{"compound": "low-density a-InGaZnO₄ model with ρ = 5.24 g·cm⁻³", "system": "O atom (bonded to 1 In, 1 Ga and 1 Zn at 1.96 to 2.03 Å), defect-free, quenched sample 2", "method": "HSE06 on r2SCAN geometries", "remark": "such values missed their lab check; a learned potential made the glass", "¹⁷O quadrupolar coupling constant C_Q [MHz]": -3.95}